* PtPdSi [F-43m], Ag substituting for Pd, 1 in 8: DFT-PBE (remark: doubtful) substitution energy E_sub 1.51 eV
* tetragonal ordered Mg₀.₅Cd₀.₅SiAs₂ [I4̄], tin atom occupying an arsenic lattice site, substitution level 1/20: DFT-PBE (remark: doubtful: it includes the strain energy of another functional's geometry) substitution energy E_sub 1.58 eV
* orthorhombic AgCuAl₆ [Pmmm], palladium atom occupying a copper lattice site, substitution level 1/4: SCAN (remark: doubtful: it includes the strain energy of another functional's geometry) substitution energy E_sub -1.44 eV
* calcite-type SrCO₃, magnesium atom occupying a strontium lattice site, substitution level 1/8: DFT-r2SCAN substitution energy E_sub 1.59 eV
* orthorhombic ordered Sn₀.₅Ge₀.₂₅Si₀.₂₅O₂ [Pmmm], indium atom occupying a tin lattice site (site 2 of 2), substitution level 1/8: PBEsol+D3(BJ) (remark: doubtful: it includes the strain energy of another functional's geometry) substitution energy E_sub 1.68 eV
* rhombohedral ordered CaInSb₀.₂₅As₀.₇₅ [R3m], silicon atom occupying an antimony lattice site, substitution level 1/4: PET-MAD-S 1.6 (machine-learned potential) substitution energy E_sub 1.35 eV
* trigonal WNb₂ [P3̄m1], tantalum atom occupying a tungsten lattice site, +1% biaxial strain in the (0001) plane (cubic {111}), 1 in 9 substituted: PET-OMat-S (machine-learned potential) substitution energy E_sub 0.03 eV
* Co3NiSi8 [Pm-3m], As substituting for Si, 1 in 16: DFT-r2SCAN substitution energy E_sub 0.83 eV
* PdAu2In3 [Cmmm], Pt substituting for Pd, 1 in 6: DFT-r2SCAN (remark: doubtful: it includes the strain energy of another functional's geometry) substitution energy E_sub 0.25 eV
* trigonal Sn₂SiGe₃ [P3m1], indium atom occupying a tin lattice site (next to 3 Ge and 1 Si), substitution level 1/8: DFT-PBEsol substitution energy E_sub 0.32 eV
* trigonal ordered In₀.₂₅Ga₀.₇₅S [P3m1], zinc atom occupying an indium lattice site, substitution level 1/4: PBE+D3(BJ) substitution energy E_sub 0.63 eV
* orthorhombic NaAlSTe [Pmm2], antimony atom occupying a tellurium lattice site, substitution level 1/8: DFT-PBEsol substitution energy E_sub 0.92 eV
* orthorhombic Ca₃GeO [Imma], bismuth atom occupying a germanium lattice site, substitution level 1/6: vdW-DF-cx (remark: doubtful: it includes the strain energy of another functional's geometry) substitution energy E_sub -0.06 eV
* Pb4S3Se [R-3m], Br substituting for S (site 2 of 2), 1 in 12: r²SCAN+SOC (remark: doubtful: it includes the strain energy of another functional's geometry) substitution energy E_sub -0.12 eV
* monoclinic ordered Si₂.₅Ge₀.₅N₄ [Pm], carbon atom occupying a nitrogen lattice site (site 3 of 8), substitution level 1/16: RPBE+D3 (remark: doubtful: it includes the strain energy of another functional's geometry) substitution energy E_sub 3.02 eV
* hexagonal Sc₂AgGeN₄ [P6̄m2], molybdenum atom occupying a scandium lattice site, substitution level 1/8: DFT (LDA) (remark: doubtful: it includes the strain energy of another functional's geometry) substitution energy E_sub 1.82 eV
* GaAlN2 [P3m1], C substituting for N (site 6 of 6), 1 in 24: PET-OMat-S (machine-learned potential) substitution energy E_sub 3.56 eV
* orthorhombic HfTiN [Cmmm], iron atom occupying a titanium lattice site, substitution level 1/8: SevenNet-l3i5 (machine-learned potential) substitution energy E_sub 2.36 eV
* δ-WN, carbon atom occupying a nitrogen lattice site, substitution level 1/18: DFT-PBE (remark: doubtful: it includes the strain energy of another functional's geometry) substitution energy E_sub -0.53 eV
* orthorhombic Fe₃CoNi₂ [Pmmm], zinc atom occupying a nickel lattice site, substitution level 1/12: PET-OMat-S (machine-learned potential) substitution energy E_sub 0.06 eV
* cubic NiSi₂ [Fm3̄m], copper atom occupying a nickel lattice site, substitution level 1/8: SevenNet-l3i5 (machine-learned potential) substitution energy E_sub 1.84 eV
* tetragonal InBP₂ [P4̄m2], tin atom occupying an indium lattice site, substitution level 1/8: DFT-PBE substitution energy E_sub 0.96 eV
* rhombohedral SnHfGe₂ [R3m], aluminum atom occupying a hafnium lattice site, substitution level 1/7: DFT-PBE substitution energy E_sub -0.28 eV
* triclinic SiO₂ [P1], silver atom occupying a silicon lattice site (site 4 of 4), substitution level 1/8: DFT-PBE substitution energy E_sub 11.59 eV